{"compound": "cubic diamond (C)", "experimental value": "shear modulus 530.6 GPa (diamond, 300 K), Young's modulus 1141 GPa (diamond, indenter tip)", "method": "r2SCAN", "modulus of rigidity (G) [GPa]": 548.4, "modulus of elasticity [GPa]": 1171}
{"compound": "ScMnRh2", "space_group": "P4/mmm, No. 123", "method": "r2SCAN", "modulus of rigidity (G) [GPa]": 75, "modulus of elasticity [GPa]": 194}
{"compound": "AcFeO3", "space_group": "Pm-3m", "method": "r2SCAN+U", "modulus of rigidity (G) [GPa]": 103, "modulus of elasticity [GPa]": 261}
{"compound": "Ru3Si", "space_group": "P4/mmm, No. 123", "method": "r2SCAN", "modulus of rigidity (G) [GPa]": 184, "modulus of elasticity [GPa]": 459}